{"formula": "GeSb2Se4", "sg": "R3m", "case": "sheet, 1 layer", "xc": "r²SCAN", "remark": "doubtful", "ionization potential [eV]": 5.8}
{"formula": "MgCdZn2Te4", "sg": "Cm", "case": "(010) facet, 4.4 Å film", "xc": "GGA-PBEsol", "ionization potential [eV]": 5.5}